Calculated properties

## Lu2Sn2O7 (space group C2/m)
r2SCAN+D3(BJ)-ATM results
remark: without LO-TO splitting
top zone-centre optical mode: 912 cm-1

## Sn$_{6}$S$_{3}$TeSe$_{2}$ (space group Cm)
r²SCAN results
remark: doubtful: the reference from which the result counts may be unsound
energy relative to the composition-weighted average of Sn$_{2}$STe and Sn$_{2}$SSe in their Cm forms: 3.978 meV/atom